First-principles data

When Rh$_2$Zn$_2$Al$_7$ (space group #12) is calculated with r2SCAN, the EFG V$_{zz}$ (Rh) is 2.32 ×10²¹ V/m², the rhodium electric field gradient (EFG) asymmetry parameter is 0.29, the EFG V$_{zz}$ (Zn) is 3.64 ×10²¹ V/m², the zinc electric field gradient (EFG) asymmetry parameter is 0.54, the Zn quadrupolar coupling constant C$_Q$ (absolute value) is 10.8 MHz and the position of the highest-frequency peak in the zinc NQR spectrum is 3.07 MHz. We ran r2SCAN on ScPd$_5$Ge (space group #123) and found that its EFG V$_{zz}$ (Sc) is -0.89 ×10²¹ V/m², its scandium electric field gradient (EFG) asymmetry parameter is 0.00, its Sc quadrupolar coupling constant C$_Q$ (absolute value) is 4.71 MHz, its position of the highest-frequency peak in the scandium NQR spectrum is 1.01 MHz, its EFG V$_{zz}$ (Ge) is 0.09 ×10²¹ V/m² and its germanium electric field gradient (EFG) asymmetry parameter is 0.00. When KTaSiS5 (space group P-1) is calculated with r2SCAN, the EFG V$_{zz}$ (K) is 0.51 ×10²¹ V/m², the potassium electric field gradient (EFG) asymmetry parameter is 0.70, the K quadrupolar coupling constant C$_Q$ (absolute value) is 0.749 MHz, the position of the highest-frequency peak in the potassium NQR spectrum is 0.404 MHz, the EFG V$_{zz}$ (Ta) is 11.6 ×10²¹ V/m² and the tantalum electric field gradient (EFG) asymmetry parameter is 0.17. We ran r2SCAN+rVV10 on ordered W$_{0.25}$Mo$_{0.75}$Se$_{0.5}$S$_{1.5}$ (space group #187) and found that its EFG V$_{zz}$ (W) is -13.7 ×10²¹ V/m², its tungsten electric field gradient (EFG) asymmetry parameter is 0.00, its EFG V$_{zz}$ (Se) is -6.77 ×10²¹ V/m² and its selenium electric field gradient (EFG) asymmetry parameter is 0.00. We ran r2SCAN on Ca$_5$La (space group #123) and found that its EFG V$_{zz}$ (La) is 1.36 ×10²¹ V/m², its lanthanum electric field gradient (EFG) asymmetry parameter is 0.00, its La quadrupolar coupling constant C$_Q$ (absolute value) is 6.77 MHz and its position of the highest-frequency peak in the lanthanum NQR spectrum is 1.45 MHz. We ran r2SCAN on MgCo$_6$Zn$_6$ (space group #71) and found that its EFG V$_{zz}$ (Mg) is -0.29 ×10²¹ V/m², its magnesium electric field gradient (EFG) asymmetry parameter is 0.28, its Mg quadrupolar coupling constant C$_Q$ (absolute value) is 1.38 MHz and its position of the highest-frequency peak in the magnesium NQR spectrum is 0.409 MHz. We ran r2SCAN on Zr6TaIn5 (space group Cmmm) and found that its EFG V$_{zz}$ (Ta) is -8.84 ×10²¹ V/m², its tantalum electric field gradient (EFG) asymmetry parameter is 0.51, its Ta quadrupolar coupling constant C$_Q$ (absolute value) is 677 MHz and its position of the highest-frequency peak in the tantalum NQR spectrum is 141 MHz. When K$_2$Sc$_2$HfTe$_6$ (space group #12) is calculated with r2SCAN+rVV10, the EFG V$_{zz}$ (K) is -1.13 ×10²¹ V/m², the potassium electric field gradient (EFG) asymmetry parameter is 0.02, the K quadrupolar coupling constant C$_Q$ (absolute value) is 1.64 MHz, the position of the highest-frequency peak in the potassium NQR spectrum is 0.822 MHz, the EFG V$_{zz}$ (Sc) is -0.71 ×10²¹ V/m² and the scandium electric field gradient (EFG) asymmetry parameter is 0.18. When HfZrInC (space group R3m) is calculated with r2SCAN, the EFG V$_{zz}$ (C) is 0.28 ×10²¹ V/m² and the carbon electric field gradient (EFG) asymmetry parameter is 0.00. When CoHf$_6$Br$_{15}$ (space group #229) is calculated with r2SCAN+rVV10, the EFG V$_{zz}$ (Co) is 0.00 ×10²¹ V/m², the EFG V$_{zz}$ (Hf) is -11.4 ×10²¹ V/m², the hafnium electric field gradient (EFG) asymmetry parameter is 0.00, the Hf quadrupolar coupling constant C$_Q$ (absolute value) is 928 MHz and the position of the highest-frequency peak in the hafnium NQR spectrum is 199 MHz. When SrRhPdSnSb (space group P4/nmm) is calculated with r2SCAN, the EFG V$_{zz}$ (Pd) is 2.76 ×10²¹ V/m², the palladium electric field gradient (EFG) asymmetry parameter is 0.00, the Pd quadrupolar coupling constant C$_Q$ (absolute value) is 44.0 MHz, the position of the highest-frequency peak in the palladium NQR spectrum is 13.2 MHz, the EFG V$_{zz}$ (Sn) is -5.48 ×10²¹ V/m² and the tin electric field gradient (EFG) asymmetry parameter is 0.00. When Cs$_3$TlNp$_3$Se$_8$ (space group #166) is calculated with r2SCAN+rVV10, the EFG V$_{zz}$ (Cs) is -11.5 ×10²¹ V/m², the cesium electric field gradient (EFG) asymmetry parameter is 0.72, the Cs quadrupolar coupling constant C$_Q$ (absolute value) is 0.952 MHz, the position of the highest-frequency peak in the cesium NQR spectrum is 0.193 MHz, the EFG V$_{zz}$ (Tl) is 2.61 ×10²¹ V/m² and the thallium electric field gradient (EFG) asymmetry parameter is 0.85. When BiScCr$_2$O$_6$ (space group #146) is calculated with r2SCAN+U, the EFG V$_{zz}$ (Bi) is 14.4 ×10²¹ V/m², the bismuth electric field gradient (EFG) asymmetry parameter is 0.00, the Bi quadrupolar coupling constant C$_Q$ (absolute value) is 147 MHz, the position of the highest-frequency peak in the bismuth NQR spectrum is 24.6 MHz, the EFG V$_{zz}$ (Sc) is 2.84 ×10²¹ V/m² and the scandium electric field gradient (EFG) asymmetry parameter is 0.00. When Na3LiU2Te6 (sodium lithium uranium telluride) (space group C2/m) is calculated with r2SCAN+rVV10, the EFG V$_{zz}$ (Li) is 0.007 ×10²¹ V/m², the lithium electric field gradient (EFG) asymmetry parameter is 0.46, the Li quadrupolar coupling constant C$_Q$ (absolute value) is 0.0072 MHz and the position of the highest-frequency peak in the lithium NQR spectrum is 0.0037 MHz. We ran r2SCAN on RbLi2(BH4)3 (space group P6222) and found that its EFG V$_{zz}$ (Rb) is 2.46 ×10²¹ V/m², its rubidium electric field gradient (EFG) asymmetry parameter is 0.71, its Rb quadrupolar coupling constant C$_Q$ (absolute value) is 7.93 MHz, its position of the highest-frequency peak in the rubidium NQR spectrum is 4.28 MHz, its EFG V$_{zz}$ (Li) is -0.101 ×10²¹ V/m² and its lithium electric field gradient (EFG) asymmetry parameter is 0.86. We ran r2SCAN+rVV10 on Fr$_2$TiTe$_3$ (space group #63) and found that its EFG V$_{zz}$ (Fr) is 12.7 ×10²¹ V/m², its francium electric field gradient (EFG) asymmetry parameter is 0.67, its EFG V$_{zz}$ (Ti) is -1.32 ×10²¹ V/m², its titanium electric field gradient (EFG) asymmetry parameter is 0.70, its Ti quadrupolar coupling constant C$_Q$ (absolute value) is 7.88 MHz and its position of the highest-frequency peak in the titanium NQR spectrum is 1.60 MHz. When Y2HfGe2 (space group P4/mbm) is calculated with r2SCAN, the EFG V$_{zz}$ (Y) is -2.39 ×10²¹ V/m², the yttrium electric field gradient (EFG) asymmetry parameter is 0.18, the EFG V$_{zz}$ (Hf) is 19.1 ×10²¹ V/m², the hafnium electric field gradient (EFG) asymmetry parameter is 0.00, the Hf quadrupolar coupling constant C$_Q$ (absolute value) is 1557 MHz and the position of the highest-frequency peak in the hafnium NQR spectrum is 334 MHz. We ran r2SCAN on ScCo$_5$Al$_4$ (space group #123) and found that its EFG V$_{zz}$ (Sc) is -2.24 ×10²¹ V/m², its scandium electric field gradient (EFG) asymmetry parameter is 0.54, its Sc quadrupolar coupling constant C$_Q$ (absolute value) is 11.9 MHz and its position of the highest-frequency peak in the scandium NQR spectrum is 2.47 MHz. When Tl$_3$Bi$_2$PuSe$_6$ (space group #12) is calculated with r2SCAN+rVV10, the EFG V$_{zz}$ (Bi) is -4.28 ×10²¹ V/m², the bismuth electric field gradient (EFG) asymmetry parameter is 0.01, the Bi quadrupolar coupling constant C$_Q$ (absolute value) is 43.7 MHz and the position of the highest-frequency peak in the bismuth NQR spectrum is 7.28 MHz. When Na2U2SiO8F2 (space group I41/amd) is calculated with r2SCAN, the EFG V$_{zz}$ (Na) is -1.36 ×10²¹ V/m², the sodium electric field gradient (EFG) asymmetry parameter is 0.07, the Na quadrupolar coupling constant C$_Q$ (absolute value) is 3.42 MHz, the position of the highest-frequency peak in the sodium NQR spectrum is 1.71 MHz, the EFG V$_{zz}$ (U) is 92.1 ×10²¹ V/m² and the uranium electric field gradient (EFG) asymmetry parameter is 0.26. We ran r2SCAN on Mg$_2$Rh$_3$Ga (space group #65) and found that its EFG V$_{zz}$ (Mg) is 0.20 ×10²¹ V/m², its magnesium electric field gradient (EFG) asymmetry parameter is 0.00, its Mg quadrupolar coupling constant C$_Q$ (absolute value) is 0.942 MHz, its position of the highest-frequency peak in the magnesium NQR spectrum is 0.283 MHz, its EFG V$_{zz}$ (Ga) is -2.39 ×10²¹ V/m² and its gallium electric field gradient (EFG) asymmetry parameter is 0.68. When HoCo2Si2 (space group I4/mmm) is calculated with r2SCAN, the EFG V$_{zz}$ (Co) is -3.67 ×10²¹ V/m², the cobalt electric field gradient (EFG) asymmetry parameter is 0.00, the Co quadrupolar coupling constant C$_Q$ (absolute value) is 37.3 MHz, the position of the highest-frequency peak in the cobalt NQR spectrum is 8.00 MHz, the EFG V$_{zz}$ (Si) is 1.95 ×10²¹ V/m² and the silicon electric field gradient (EFG) asymmetry parameter is 0.00. When LaYIrGe2 (space group C2/m) is calculated with r2SCAN, the EFG V$_{zz}$ (La) is -11.1 ×10²¹ V/m², the lanthanum electric field gradient (EFG) asymmetry parameter is 0.26, the La quadrupolar coupling constant C$_Q$ (absolute value) is 55.1 MHz, the position of the highest-frequency peak in the lanthanum NQR spectrum is 11.7 MHz, the EFG V$_{zz}$ (Y) is 3.73 ×10²¹ V/m² and the yttrium electric field gradient (EFG) asymmetry parameter is 0.85. When Cs$_3$NaMn$_2$Cl$_9$ (space group #164) is calculated with r2SCAN+U+rVV10, the EFG V$_{zz}$ (Na) is -0.16 ×10²¹ V/m², the sodium electric field gradient (EFG) asymmetry parameter is 0.00, the Na quadrupolar coupling constant C$_Q$ (absolute value) is 0.410 MHz, the position of the highest-frequency peak in the sodium NQR spectrum is 0.205 MHz, the EFG V$_{zz}$ (Mn) is 0.62 ×10²¹ V/m² and the manganese electric field gradient (EFG) asymmetry parameter is 0.00.